Calculated properties

The (11-20) surface plane of ScPtNiGa [P-6m2] (film 8.3 angstroms in thickness) was studied in HSE06, where its vacuum work function equals 4.3 eV. Within r²SCAN, the point defect Zn_Pd (next to 4 Ag and 8 Pd) in Pd3Ag [Cmmm] (site fraction 1/27) is found to have a cell length a of 5.547 Å, a cell parameter along the b axis of 8.016 Å, a lattice constant c of 2.767 Å, a doped-site bond distance d_avg, averaged over the 12 nearest neighbours of 2.768 Å and a lattice volume change on a per-atom basis of -0.288 %.